## yttrium scandium copper silicide Y₃ScCu₄Si₄ (C2/m)
BEEF-vdW results
remark: doubtful: the cell and its end members may not have kept one structure
formation energy referenced to the P63/mmc phases of YCuSi and ScCuSi: 10.25 meV per atom